Calculated properties

When intermetallic VZn₆ (#12) is calculated with r2SCAN meta-GGA, the density is 7.18 g/cm³, the energy above competing phases is 82 meV/atom, the cohesive energy is 1.91 eV/atom and the states at Fermi level is 0.26 per eV per atom. When FeTiO(PO₄) (#15) is calculated with r2SCAN+U, the density is 3.85 g/cm³ and the energy above competing phases is 20 meV/atom. We ran r2SCAN meta-GGA on LuNi4Bi (F-43m) and found that its density is 11.71 g/cm³, its energy above competing phases is 143 meV/atom, its cohesive energy is 4.41 eV/atom and its states at Fermi level is 1.11 per eV per atom. We ran r2SCAN+U on CoB2O4 (I-42d) and found that its density is 4.43 g/cm³ and its energy above competing phases is 262 meV/atom. When the uranium rhenium silicide U₄Re₇Si₆ (#229) is calculated with GGA-PBE, the density is 14.36 g/cm³, the cohesive energy is 6.78 eV/atom and the states at Fermi level is 1.05 per eV per atom. When the rubidium indium sulfide RbInS₂ (#122) is calculated with r2SCAN meta-GGA, the density is 3.60 g/cm³. When Ir2MnSn (Fm-3m) is calculated with r2SCAN meta-GGA, the density is 14.92 g/cm³ and the cohesive energy is 5.49 eV/atom. We ran r2SCAN meta-GGA on FeRh2O6 (P42/mnm) and found that its density is 6.72 g/cm³, its cohesive energy is 4.70 eV/atom and its states at Fermi level is 0.296 per eV per atom. When the gadolinium silver silicide GdAg₄Si₂ (#65) is calculated with r2SCAN meta-GGA, the density is 8.39 g/cm³, the energy above competing phases is 27 meV/atom, the cohesive energy is 3.82 eV/atom and the states at Fermi level is 0.31 per eV per atom. We ran GGA-PBE on intermetallic HfTi₂Mo₂ (#166) and found that its density is 8.91 g/cm³, its energy above competing phases is 8 meV/atom, its cohesive energy is 6.01 eV/atom and its states at Fermi level is 1.26 per eV per atom. When the rubidium gallium bromide RbGaBr₄ (#88) is calculated with r2SCAN+rVV10, the density is 3.77 g/cm³, the energy above competing phases is 26 meV/atom and the cohesive energy is 2.98 eV/atom. When cesium hexafluorobismuthate (CsBiF₆) (#225) is calculated with GGA-PBE, the density is 2.94 g/cm³.